crystal & system & theory & remark & d(Mg–O) between the attacked and leaving atoms [Å] & distance from the molecule-derived O to the attacked Mg site [Å] & distance of the transferred hydrogen atom from the molecule's oxygen atom [Å] & distance d(O–H) between the leaving and transferred atoms [Å] \\
\hline
amorphous MgSiO3 & reaction Mg-O + H2O → Mg-OH + H-O of one molecule with one Mg-O bond, at one 2.35 Å bond picked as typical, with the attacked Mg bonded to 6 O, and the leaving O to 1 Si and 3 Mg at angles of 79°, 113° and 126° to the bond, in the product & r2SCAN+rVV10 & a learned potential made the glass; other bonds change too; the molecule falls apart with no barrier & 3.08 & 2.11 & 1.36 & 1.07 \\
amorphous phase of CaMgSi$_{2}$O$_{6}$ & reaction Mg-O + H2O → Mg-OH + H-O of one molecule with one Mg-O bond, at one 2.02 Å bond picked for a low transition state and for a low product, with the attacked Mg bonded to 5 O, and the leaving O to 1 Si, 1 Mg and 1 Ca at angles of 88° and 118° to the bond, in the product & r2SCAN+rVV10 & a learned potential made the glass; other bonds change too; the attacked bond doesn't fully break & 2.24 & 2.01 & 2.56 & 1.01 \\
amorphous phase of MgAl$_{2}$O$_{4}$ & reaction Mg-O + H2O → Mg-OH + H-O of one molecule with one Mg-O bond, at one 2.27 Å bond picked for a low transition state, with the attacked Mg bonded to 5 O, and the leaving O to 2 Al and 2 Mg at angles of 86°, 89° and 127° to the bond, at the transition state & r2SCAN+rVV10 & a learned potential made the glass; other bonds change too & 3.04 & 2.05 & 1.16 & 1.31 \\